Simulation summary

At the a learned potential, quasi-harmonic to first order, on a structure that the potential relaxed and DFT didn't level, YSi (space group Pnma) shows a mean linear thermal expansion at 300 K by a learned potential of 7.5 10⁻⁶/K, a mean linear thermal expansion from 300 to 1000 K by a learned potential of 8.1 10⁻⁶/K, a mean Grüneisen parameter at 300 K by a learned potential of 1.12, a thermal pressure coefficient at 300 K by a learned potential of 1.74 MPa/K, a thermal expansion along a at 300 K by a learned potential of 6.3 10⁻⁶/K and a thermal expansion along b at 300 K by a learned potential of 8.6 10⁻⁶/K.
According to HSE06+D3, TlVO3 (space group R-3) has an energy of formation of -1.84 eV/atom.
At the r²SCAN level, B-Nb2O5 (space group C2/c) (temperature: 300) shows a share of the heat-carrying phonons' scattering that is by four-phonon collisions at 300 K by the Boltzmann equation in r2SCAN of 5 % and a free path beyond which half of the heat is carried at 300 K by the Boltzmann equation in r2SCAN of 28.6 nm.
According to HSE06+D3, BiInTeSe2 (space group P6_3mc) (spin polarization neglected) has a theoretical least direct gap of 0.98 eV and a density of 7.42 g/cm³.
According to derived from a calculation of masses (PBEsol's bands fitted to HSE06's, without spin-orbit coupling), h-BN has a limited density-of-states mass of the electrons in HSE06 of 2.20 mₑ.
According to r²SCAN, PdAu2 (space group Immm) has a volume of 16.7 Å³/atom.
According to r²SCAN+D4, BiAuS2 (space group R-3m) has a theoretical least direct gap of 1.85 eV.
At the r²SCAN level, Y5In3 (space group I4/mcm) shows a spin polarisation of the current, negative for the minority spin of 12 %, a lowest plasma frequency of any direction of 1.40 eV, a highest plasma frequency of any direction of 2.99 eV, a resistivity times mean free path of 39.4 10⁻¹⁶ Ω m², a resistivity times mean free path, along the best axis of 22.0 10⁻¹⁶ Ω m² and a resistivity times mean free path, along the worst axis of 65.2 10⁻¹⁶ Ω m².